Calculations on monoclinic Hf2NbTe6 in #12 with r²SCAN+D3(BJ) yield a DOS near EF (about ±0.2 eV) of 0.471 states/eV per atom. With r²SCAN, we obtain for the point defect C_N in trigonal dititanium nitride in #164 (substituted fraction x = 1/9) a length of lattice vector a of 2.998 angstrom, a lattice constant c of 4.791 angstrom, a mean dopant–neighbour distance over the 6 closest atoms of 2.107 angstrom and a change in cell volume per atom of 0.738 %. Calculations on the neutral point defect H_i in rhombohedral Y8CTe3S3 in #166 (supercell size: 30 atoms, reference: pure elements) with MACE-MPA-0 (machine-learned potential) yield a formation energy of -0.61 eV. With r²SCAN, we obtain for tetragonal Hf2RuZn (1 1 0) in #123 (t_film = 13.6 Å) a mean NN distance of 2.756 angstrom, a slab thickness between the outermost nuclei of 11.53 angstrom and a closest atom–atom distance of 2.640 angstrom. Calculations on a lead-for-erbium substitution in ErKS2 in R-3m (sublattice concentration 1/7) with PBEsol yield a length of lattice vector a of 3.996 angstrom, a lattice constant c of 21.68 angstrom, a mean dopant–neighbour distance over the 6 closest atoms of 2.789 angstrom and a change in cell volume per atom of 0.817 %. With HSE06+D3, we obtain for an isolated sheet of tetragonal YBiO2I2 in #99 (2-layer) a calculated minimum direct band gap of 2.907 eV. Calculations on the neutral point defect V_Ru in tetragonal CaRuFeSi2 in #119 (periodic cell with 25 atoms) with LDA (remark: doubtful: the cells may be in different spin or electronic states, so their differences needn't come from the stated change) yield a DOS near EF (about ±0.4 eV) of 0.820 states/eV per atom. With PBEsol, we obtain for Au substituting for Rh in CeRhIn5 in P4/mmm (1 in 4) a maximum local spin moment of 0.549 μB. Calculations on the neutral point defect Zn_Sn (site 2 of 4) in a sheet of MgSn4ZnO6 (periodic cell with 36 atoms) with r²SCAN+D3(BJ) (remark: doubtful) yield an IP of 5.32 eV. With r²SCAN, we obtain for the point defect In_Si in Cr3Si-type trimolybdenum silicide (25% In doping) a length of lattice vector a of 4.938 angstrom, a mean dopant–neighbour distance over the 12 closest atoms of 2.822 angstrom and a change in cell volume per atom of 3.308 %. Calculations on the point defect Pt_Ag (next to 3 Te) in hexagonal Rb2Ag2SeTe in #187 (substituted fraction x = 1/8) with r²SCAN yield a substitution energy E_sub of 0.48 eV. Calculations on Zr3Ta2AlC2 in P3m1 with SevenNet-0 (machine-learned potential) yield a lowest zone-center optical phonon frequency (negative if imaginary) of 39.95 cm-1. Calculations on monoclinic Ru5Rh (1 0 0) in #12 (t_film = 4.7 Å) with MACE-MPA-0 (machine-learned potential) yield a surface energy per unit area of 2.78 J/m2. Calculations on trigonal Be8Se7O in #156 with r²SCAN yield an enthalpy of formation of -1.05 eV atom⁻¹. Calculations on Al substituting for Ga in MgPd2Ga in P63/mmc (1 in 8) with PBEsol yield a DOS near EF (about ±0.4 eV) of 0.397 states/eV per atom. With r²SCAN+SOC, we obtain for the point defect In_V in A15 V3Sn (substituted fraction x = 1/24) a substitution energy E_sub of 0.87 eV. Calculations on the point defect Sc_Pt in tetragonal Pt2CuAl in #123 (substituted fraction x = 1/16) with HSE06 yield a substitution energy E_sub of 0.58 eV. With rVV10, we obtain for Ni2CuTe4S2 in Cm (remark: doubtful: the cell and its end members may not have kept one structure) a ΔE_mix vs. C2/m Ni2CuTe6 and C2/m Ni2CuS6 of 23.59 meV atom⁻¹. With r²SCAN, we obtain for the point defect Co_Cu in cubic ScCu4Sn in #216 (substituted fraction x = 1/16) a length of lattice vector a of 7.026 angstrom, a mean dopant–neighbour distance over the 6 closest atoms of 2.498 angstrom and a change in cell volume per atom of -1.050 %. Calculations on In2GaTe3 in I4/mmm with PBEsol yield an enthalpy of formation of -0.26 eV atom⁻¹. Calculations on the neutral point defect V_Cd (site 7 of 7) in rhombohedral Cd7Se5Te2 in #160 (supercell size: 42 atoms, reference: pure elements) with SCAN+rVV10 (remark: doubtful: it includes the strain energy of another functional's geometry) yield a formation energy of 3.31 eV. With PBEsol, we obtain for trigonal Ta2NbWC2 (11-20) in #156 (t_film = 9.3 Å) a vacuum work function of 3.77 eV. Calculations on Hf2TiGe2 in P4/mbm with SG4 (remark: doubtful: it includes the strain energy of another functional's geometry) yield an enthalpy of formation of -0.81 eV atom⁻¹. With r²SCAN+rVV10, we obtain for NaGa5S9 in P1 (far pair) a calculated widest band gap in the vicinity of the Fermi level of 2.301 eV and a calculated energy separation between the highest filled and lowest empty states of 0.000 eV. Calculations on Ta2AlC MAX phase with LDA yield a DOS near EF (about ±0.4 eV) of 0.325 states/eV per atom. With r²SCAN, we obtain for the point defect P_C (site 1 of 4) in tetragonal ordered Hf0.875Ti0.125C in #123 (substituted fraction x = 1/16) a DOS near EF (about ±0.4 eV) of 0.139 states/eV per atom. Calculations on tetragonal WPt2Ni (1 0 0) in #139 (t_film = 3.8 Å) with EAM (force field) yield a surface energy per unit area of 2.38 J/m2. With r²SCAN, we obtain for Ba3SrCu2Si4O14 in Cm a volume per atom of 14.9 Å³ per atom. With r²SCAN, we obtain for monoclinic Pd5Au in #12 a DOS near EF (about ±0.4 eV) of 1.518 states/eV per atom. Calculations on tetragonal PtIn5 (1 1 0) in #140 (t_film = 10.5 Å) with r²SCAN yield a surface energy per unit area of 0.59 J/m2. With r²SCAN, we obtain for the point defect Zr_Hf in trigonal HfTa5C6 in #164 (substituted fraction x = 1/4) a length of lattice vector a of 3.177 angstrom, a lattice constant c of 15.55 angstrom, a mean dopant–neighbour distance over the 6 closest atoms of 2.308 angstrom and a change in cell volume per atom of 0.183 %. Calculations on the (001) surface of Au2Pd3Sn2 in C2/m (13.0 Å film) with HSE06 (remark: doubtful: it includes the strain energy of another functional's geometry) yield a surface energy per unit area of 0.87 J/m2.